DFT results

formula & symmetry & system & method & remark & result \\
\hline
Cu(111) (clean surface) & - & WCl5 adsorbed, 0.88 nm² cell & optB88-vdW//r²SCAN+rVV10 & not checked against measurements & energy of molecular adsorption, with negative values meaning bound -1.93 eV \\
gas-phase dissociative ionization e⁻ + SiH(vinyl) → Si(vinyl) + H⁺ + 2 e⁻ & - & - & B2GP-PLYP-D3(BJ)//ωB97X-D3(BJ) & not checked against measurements & 0 K thermochemical threshold energy 16.75 eV \\
Ru(0001) (clean surface) & - & reaction [C5H6O2]H* + TiCl4 → [C5H6O2]TiCl3* + HCl at a full inhibitor layer of acetylacetone (enol) (bound by Hacac → C5H7O2* + ½ H2; 2.5 per nm²), 1.57 nm² cell, gas at 10 Pa & transition-state theory on optB88-vdW//r²SCAN+rVV10 & not checked against measurements; from a constrained structure, not a true saddle; the top may be a constrained point on the way into the layer; with estimated vibrations & k$_{B}$ T² d ln k/dT for the reaction from the adsorbed state at 250 °C 0.24 eV; log10 of the first-order rate constant for reaction of the adsorbed species, in s⁻¹, at 250 °C 10.8; log10 of the reactive sticking coefficient at 250 °C -1.0 \\
non-crystalline In–Ga–Zn oxide with [In]:[Ga]:[Zn] = 1:1:4 & - & Zn atom (neighbours O at 1.92, 1.96, 1.97 and 2.08 Å; nearest metal In at 2.89 Å; 2.33 Å from the defect) at interstitial H (charge +1; as a hydroxyl; nearest metals Zn at 2.3 Å, Zn at 2.4 Å, Zn at 2.5 Å, Zn at 2.6 Å and In at 2.7 Å) & HSE06 ΔSCF on r²SCAN geometries & not checked against measurements; a learned potential made the glass; without the cell's charged background, about 0.2 eV higher per unit of positive charge & Zn 2p core-level binding energy shift relative to the Zn average in the defect-free film 0.16 eV \\
the gas-phase reaction MoO2Br2 + cyclo[NHSiH2NHSiH2] → MoO(cyclo[NSiH2NHSiH2])(OH)Br2 & - & second reactant: a molecular model of a silazane ring of two Si; surface modeled: silicon nitride & ωB97X-D3(BJ) & a structure keeps a stray imaginary mode & reacting H-N bond distance in reactant 2 1.00 angstrom; second-reactant Mayer bond order for the H–N bond that undergoes reaction 0.96 \\
polar o-phase of ZrO$_{2}$ (Pca2₁) & - & (001) film at 0% biaxial strain, lowest unconstrained path found for polarization reversal in 32 formula units & HSE06 on r²SCAN+rVV10 geometries & - & calculated electronic band gap (at the transition state) 5.6 eV \\
P substituting for one Rh atom in the outermost plane of stepped Rh(211) & - & - & rev-vdW-DF2 & - & vertical position of P above the clean surface's outermost atoms -0.27 angstrom; P displacement from the ideal lattice site 0.28 angstrom; nearest P–Rh separation 2.39 angstrom; P Bader charge -0.06 e; largest atomic displacement in the host lattice 0.06 angstrom \\
diamond cubic Si & Fd$\bar{3}$m, no. 227 & aluminum–lithium complex ($\mathrm{Al_{Si}}$–$\mathrm{Li_{i}}$), charge 0, atom: Al with 4 Si at 2.37 to 2.47 Å and 1 Li at 2.44 Å, part of the defect & HSE06 ΔSCF on r²SCAN geometries & such values missed their lab check, which had only other elements; one k-point can split like atoms by about 0.3 eV & Al 2p BE shift referenced to the aluminum-on-silicon defect with charge -1 0.57 eV \\
non-crystalline In–Ga–Zn oxide with [In]:[Ga]:[Zn] = 3:1:1 & - & O atom (bonded to 3 In; 3.01 Å from the defect) at an O vacancy holding two H (charge +2; as one H on metal and a hydroxyl; the missing O was bonded to 3 In and 1 Ga; nearest metals Ga at 1.7 Å, In at 2.3 Å, In at 2.6 Å, In at 2.9 Å and In at 3.3 Å) & LAK on r²SCAN geometries & such values missed their lab check; a learned potential made the glass & NQCC C_Q for ¹⁷O 4.07 MHz \\
wurtzite AlN & - & nitrogen self-interstitial, in its lowest form at each charge & hybrid DFT (HSE06) & not checked against measurements & (+/0) donor level above the valence band 2.20 eV; pressure dependence of the (+1/0) level above E$_{V}$, d(E$_{T}$ − E$_{V}$)/dP -4 meV/GPa; pressure coefficient of the (+1/0) transition level relative to the conduction band, as depth below the CBM 48 meV/GPa \\
low-density a-InGaZnO$_{4}$ model with ρ = 5.53 g·cm⁻³ & - & O atom (bonded to 1 Ga and 2 Zn; 2.78 Å from the defect) at interstitial H (charge -1; as H on metal; nearest metals In at 1.7 Å, Ga at 2.9 Å, In at 2.9 Å, Ga at 3.4 Å and Ga at 3.5 Å) & HSE06 on r²SCAN geometries & such values missed their lab check; a learned potential made the glass; usually not the lowest form at this charge; includes a lasting rearrangement of the glass & NQCC C_Q for ¹⁷O 6.01 MHz \\
non-crystalline In–Ga–Zn oxide with [In]:[Ga]:[Zn] = 1:3:2 & - & Ga atom (neighbours O at 1.84, 1.84 and 1.89 Å; H at 1.97 Å; nearest metal Ga at 2.85 Å; 1.79 Å from the defect) at an O vacancy holding one H (charge 0; as H on metal; the missing O was bonded to 3 Ga; nearest metals Ga at 1.8 Å, Ga at 1.8 Å, Ga at 2.0 Å, Ga at 3.5 Å and Zn at 3.5 Å) & HSE06 on r²SCAN geometries & not checked against measurements; a learned potential made the glass; it may ionize in a larger cell; this method's Ga and In couplings were 30 to 70% too small in two measured radicals; the isotropic part lacks core polarization; this form is never the stable one in HSE06 & ⁶⁹Ga isotropic hyperfine coupling constant 668 MHz; ⁶⁹Ga principal HFCC (smallest in magnitude) 634 MHz; gallium-69 principal hyperfine parameter A of intermediate magnitude 639 MHz; gallium-69 principal hyperfine parameter A of largest magnitude 729 MHz \\